{"formula": "a-InGaZnO4 (cooling rate 3 K/ps)", "case": "O atom (bonded to 3 In and 1 Ga; 3.22 Å from the defect) at interstitial H (charge +1; as a hydroxyl; nearest metals Zn at 2.4 Å, Zn at 2.5 Å, In at 2.6 Å, In at 2.8 Å and Ga at 3.3 Å)", "xc": "DFT (r2SCAN)", "remark": "not checked against measurements; a learned potential made the glass; without the cell's charged background, about 0.2 eV higher per unit of positive charge; with the core hole its sign may differ", "initial-state O 1s binding-energy shift (relative to its element's mean in the defect-free film) [eV]": 0.36, "initial-state O 1s binding-energy shift (relative to the same atom without the defect) [eV]": 0.15}